{"compound": "polar orthorhombic HfO₂", "system": "Co diffusing interstitially, q = 0, unpaired electrons: 1", "method": "hybrid DFT (HSE06)", "remark": "this method missed its lab check", "migration barrier (along [0 0 1]) [eV]": 1.60}
{"compound": "CF-type CaAl₂O₄", "system": "Ca diffusing interstitially, ion charge: 2, path: the easiest", "method": "r2SCAN on a learned potential's paths", "migration barrier [eV]": 2.73}
{"compound": "zinc-blende BAs", "system": "Cl diffusing interstitially, q = -1", "method": "hybrid DFT (HSE06)", "migration barrier (in all three dimensions) [eV]": 1.72}
{"compound": "diamond-cubic Si", "system": "Mn diffusing interstitially, q = +1, unpaired electrons: 4", "method": "RPA+ on HSE06's orbitals", "migration barrier (in all three dimensions) [eV]": 0.67}
{"compound": "fluorite-type CaF₂", "system": "Ni diffusing interstitially, q = 0", "method": "RPA+ on HSE06's orbitals", "remark": "this method missed its lab check", "migration barrier (in all three dimensions) [eV]": 0.70}
{"compound": "rock-salt MgO", "system": "Au diffusing interstitially, q = -1", "method": "DFT (r2SCAN)", "migration barrier (in all three dimensions) [eV]": 0.95}
{"compound": "CdTe", "space_group": "F-43m", "system": "Cu migration by the interstitial mechanism, zinc-blende, charge +1", "method": "hybrid DFT (HSE06)", "migration barrier (in all three dimensions) [eV]": 0.43}
{"compound": "rock-salt TaC", "system": "vacancy-mediated Ga diffusion on the Ta sublattice", "method": "DFT (r2SCAN)", "remark": "The lowest form has the vacancy as far from the guest as the definition allows, so they may repel, and be kept together only by the definition", "migration barrier (in all three dimensions) [eV]": 4.63, "top of the highest hop in which the guest moves [eV]": 0.83}
{"compound": "ordered ferroelectric HfZrO₄", "system": "Si diffusing interstitially, q = +4", "method": "DFT (r2SCAN)", "migration barrier (along [1 0 0]) [eV]": 1.88, "upper bound on the migration barrier (within the (0 1 0) plane) [eV]": 2.44, "upper bound on the migration barrier (in all three dimensions) [eV]": 3.59}
{"compound": "β-Ga₂O₃", "system": "Pt diffusing interstitially, q = 0", "method": "DFT (r2SCAN)", "remark": "this method missed its lab check", "migration barrier (along [0 1 0]) [eV]": 0.87}
{"compound": "SiC", "system": "P migration by the interstitial mechanism, 3C, charge +1, unpaired electrons: 2", "method": "RPA+ on HSE06's orbitals", "remark": "If the spin changes on the way, to 0 unpaired electrons, the barrier in HSE06 could be as low as 2.20 eV; The program warned of lost_moment; this method missed its lab check", "migration barrier (in all three dimensions) [eV]": 2.22}
{"compound": "ZnTe", "space_group": "F-43m", "system": "La migration by the interstitial mechanism, zinc-blende, charge +3", "method": "hybrid DFT (HSE06)", "remark": "The r2SCAN search in the smaller supercell gave a path whose top lies 0.3 eV above this path's highest saddle in that same cell", "migration barrier (in all three dimensions) [eV]": 0.64}
{"compound": "zircon-type HfSiO₄", "system": "Al diffusing interstitially, q = +1", "method": "hybrid DFT (HSE06)", "migration barrier (in all three dimensions) [eV]": 1.82}
{"compound": "zinc-blende ZnSe", "system": "Ag diffusing interstitially, q = +1", "method": "DFT (r2SCAN)", "migration barrier (in all three dimensions) [eV]": 0.32}
{"compound": "rutile SnO₂", "system": "vanadium diffusing interstitially, q = +4, unpaired electrons: 1", "method": "CCSD(T) embedded in RPA+", "remark": "this method missed its lab check", "migration barrier (along [0 0 1]) [eV]": 0.73}
{"compound": "zinc-blende GaSb", "system": "P diffusing interstitially, q = -1", "method": "RPA+ on r2SCAN's orbitals", "remark": "The final single points moved r2SCAN's barrier by +0.25 eV, so it depends on the k-points, or on which electronic state a run finds", "migration barrier (in all three dimensions) [eV]": 0.76}
{"compound": "zircon-type ZrSiO₄", "system": "Fe diffusing interstitially, q = +3, unpaired electrons: 5", "method": "hybrid DFT (HSE06)", "migration barrier (along [0 0 1]) [eV]": 0.38}
{"compound": "monoclinic ZrO₂", "system": "vacancy-mediated Ti diffusion on the Zr sublattice, q = -4", "method": "DFT (r2SCAN)", "migration barrier (along [0 0 1]) [eV]": 2.28, "top of the highest hop in which the guest moves [eV]": 2.28, "upper bound on the migration barrier (within the (1 0 0) plane) [eV]": 2.46, "upper bound on the migration barrier (in all three dimensions) [eV]": 3.77}
{"compound": "Ba₂CuO₃", "space_group": "Immm, No. 71", "system": "V_{Ba} migration, ion charge: 2, path: the easiest", "method": "r2SCAN on a learned potential's paths", "migration barrier [eV]": 1.53}
{"compound": "zinc-blende ZnS", "system": "Co diffusing interstitially, q = +1, unpaired electrons: 2", "method": "hybrid DFT (HSE06)", "migration barrier (in all three dimensions) [eV]": 0.66}
{"compound": "orthorhombic CaZrO₃", "system": "V_{Ca} migration, ion charge: 2, path: the easiest", "method": "HSE06 on a learned potential's paths", "migration barrier [eV]": 2.74}
{"compound": "C", "system": "B migration by the interstitial mechanism, diamond-cubic, charge +1", "method": "hybrid DFT (HSE06)", "remark": "In earlier runs, with the minimum in another orientation, r2SCAN's value in the smaller cell differed from the larger cell's by 0.24 eV", "migration barrier (in all three dimensions) [eV]": 0.57}
{"compound": "bulk 2H-WSe₂", "system": "La diffusing interstitially, q = +3", "method": "hybrid DFT (HSE06)", "remark": "r2SCAN's barrier changed by -0.38 eV from the smaller supercell to the larger, so it may not be converged in the cell's size", "migration barrier (within the (0 0 1) plane) [eV]": 1.76}
{"compound": "rhombohedral LaAlO₃", "system": "vacancy-mediated N diffusion on the O sublattice, q = +1", "method": "RPA+ on HSE06's orbitals", "remark": "this method missed its lab check", "migration barrier (in all three dimensions) [eV]": 1.39}
{"compound": "wurtzite GaN", "system": "Fe diffusing interstitially, q = +1, unpaired electrons: 3", "method": "RPA+ on HSE06's orbitals", "remark": "In earlier runs, with structures that HSE06 relaxed itself, its barrier was 0.96 eV, so r2SCAN's may not suit this or the later methods; this method missed its lab check", "migration barrier (within the (0 0 1) plane) [eV]": 0.84}
{"compound": "infinite-layer SrCuO₂", "space_group": "P4/mmm, No. 123", "system": "O diffusing interstitially, path: the easiest", "method": "r2SCAN on a learned potential's paths", "migration barrier [eV]": 1.34}
{"compound": "delafossite CuScO₂", "space_group": "R-3m, No. 166", "system": "V_{Cu} migration, ion charge: 1, path: the easiest", "method": "HSE06 on a learned potential's paths", "migration barrier [eV]": 1.13}
{"compound": "bixbyite Sc₂O₃", "system": "Fe diffusing interstitially, q = +3, unpaired electrons: 5", "method": "RPA+ on r2SCAN's orbitals", "remark": "this method missed its lab check", "migration barrier (in all three dimensions) [eV]": 1.66}
{"compound": "bulk 2H-MoS₂", "system": "vacancy-mediated N diffusion on the S sublattice, q = +1", "method": "CCSD(T) embedded in RPA+", "remark": "In r2SCAN, at the highest saddle, a mostly empty level lies below the host's valence edge, so the defect may not quite hold this charge there; The program warned of gap_may_close; The region's orbitals weren't clearly set apart from the rest in both structures, so the two regions may not be alike; The program warned of embedding_orbital_count_uncertain and gap_may_close; this method missed its lab check", "migration barrier (within the (0 0 1) plane) [eV]": 3.25}
{"compound": "rhombohedral YOF", "system": "vacancy-mediated Sc diffusion on the Y sublattice, q = -3", "method": "hybrid DFT (HSE06)", "migration barrier (within the (0 0 1) plane) [eV]": 2.85, "top of the highest hop in which the guest moves [eV]": 2.56}
{"compound": "GeO2", "space_group": "P42/mnm", "system": "Ar migration by the interstitial mechanism, rutile, charge 0", "method": "DFT (r2SCAN)", "migration barrier (along [0 0 1]) [eV]": 0.20, "upper bound on the migration barrier (in all three dimensions) [eV]": 1.62}
{"compound": "rock-salt ZrN", "system": "vacancy-mediated O diffusion on the N sublattice", "method": "DFT (r2SCAN)", "migration barrier (in all three dimensions) [eV]": 3.55, "top of the highest hop in which the guest moves [eV]": 2.17}